Calculations on the recoil ejection of SiF from the surface of H/Si(100)-(2×1) (1 H per dimer atom, then H → F at 3.4 nm⁻²) (kick along the outward normal to the group SiF as a whole, which has 3 Si-Si bonds to the surface and whose Si lies 1.51 Å below the highest atom, 1.18 nm² cell at 0 K) with r2SCAN meta-GGA yield a mean length of its Si-Si bonds to the surface (before the kick) of 2.37 Å, a Si-F bond length within the group (before the kick) of 1.62 Å and a total Bader charge of the group (before the kick) of -0.08 e.